Simulation summary

Task: estimate the HISS+SOC result for Ti3TaN [Pm-3m].
Answer: density of electronic states g(E) within roughly 0.2 eV on either side of the Fermi level 0.346 states/eV per atom

Q: What does DFT (PBEsol) give for V₃ZrC₄ [Pm-3m, No. 221] (cell parameters taken from TaV₃C₄)?
A: The density of electronic states g(E) within roughly 0.2 eV on either side of the Fermi level is 0.515 states/eV per atom.

Q: What does mBEEF give for Nb2Mn [I4/mmm]?
A: The density of electronic states g(E) within roughly 0.2 eV on either side of the Fermi level is 0.516 states/eV per atom and the mean Fermi velocity ⟨v_F⟩ is 5.786 10⁵ m/s.

Q: What does r2SCAN meta-GGA give for V2B3 [Cmcm] (-1% biaxial strain in the (001) plane)?
A: The density of electronic states g(E) within roughly 0.2 eV on either side of the Fermi level is 0.370 states/eV per atom, the strain energy per atom is 3.637 meV per atom and the average in-plane stress (tensile positive) is -7.286 GPa.

Task: estimate the r2SCAN meta-GGA result for Cu₂CdSrAs₂ [P-3m1, No. 164].
Answer: density of electronic states g(E) within roughly 0.2 eV on either side of the Fermi level 0.098 states/eV per atom, Voigt–Reuss–Hill shear modulus 18.44 GPa, Hill-averaged Young's modulus 50.99 GPa, elastic stiffness constant C11 157.7 GPa, elastic stiffness constant C12 61.57 GPa and elastic stiffness constant C13 41.05 GPa

Q: What does WC give for PdAu [I4₁/amd, No. 141] (cell parameters taken from PtPd)?
A: The density of electronic states g(E) within roughly 0.2 eV on either side of the Fermi level is 0.688 states/eV per atom.

Q: What does rVV10 give for ScCa₂Se₃ [Immm, No. 71] (cell parameters taken from Ca₂LaSe₃)?
A: The density of electronic states g(E) within roughly 0.2 eV on either side of the Fermi level is 0.585 states/eV per atom.

Q: What does DFT (PBEsol) give for Ba2AgAuAs2 [P-6m2]?
A: The density of electronic states g(E) within roughly 0.2 eV on either side of the Fermi level is 0.059 states/eV per atom, the Voigt–Reuss–Hill shear modulus is 33.66 GPa, the Hill-averaged Young's modulus is 84.19 GPa, the elastic stiffness constant C11 is 124.5 GPa, the elastic stiffness constant C12 is 44.22 GPa and the elastic stiffness constant C13 is 30.02 GPa.

Task: estimate the AM05 result for AlGaNAs [R3m, No. 160] ([0001], [11-20] shear strain component = +3.6%).
Answer: density of electronic states g(E) within roughly 0.2 eV on either side of the Fermi level 0.159 states/eV per atom and mean Fermi velocity ⟨v_F⟩ 5.174 10⁵ m/s

Task: estimate the HSE06 hybrid DFT result for ordered TaSi₀.₅Ge₁.₅ [P3m1, No. 156].
Answer: density of electronic states g(E) within roughly 0.2 eV on either side of the Fermi level 0.548 states/eV per atom

Q: What does HSE06 hybrid DFT give for V4Nb [R-3m] (at 12 GPa)?
A: The density of electronic states g(E) within roughly 0.2 eV on either side of the Fermi level is 1.145 states/eV per atom.

Task: estimate the MS-PBEl result for dicobalt nitride [Pnnm, No. 58] ([001], [100] shear strain component = +3.6%).
Answer: density of electronic states g(E) within roughly 0.2 eV on either side of the Fermi level 0.749 states/eV per atom, strain energy per atom 4.037 meV per atom and shear stress τ 3.927 GPa

Q: What does mBEEF give for HfYB₄ [Immm, No. 71]?
A: The density of electronic states g(E) within roughly 0.2 eV on either side of the Fermi level is 0.189 states/eV per atom.

Task: estimate the DFT-LDA result for MgAg₅Ca [I-4m2, No. 119].
Answer: density of electronic states g(E) within roughly 0.2 eV on either side of the Fermi level 0.400 states/eV per atom

Q: What does DFT-LDA give for WP2 [Cmc21] (+2% biaxial strain in the (100) plane)?
A: The density of electronic states g(E) within roughly 0.2 eV on either side of the Fermi level is 0.179 states/eV per atom.

Task: estimate the r2SCAN meta-GGA result for ZrTaC₂ [R3m, No. 160].
Answer: density of electronic states g(E) within roughly 0.2 eV on either side of the Fermi level 0.455 states/eV per atom, mean Fermi velocity ⟨v_F⟩ 3.805 10⁵ m/s, direction-averaged ω_p 4.093 eV, bare in-plane plasma frequency ω_p,ab 4.478 eV, Drude plasma energy ħω_p along the c axis 3.188 eV and mean ρ_0 × λ over crystal directions 12.32 10⁻¹⁶ Ω m²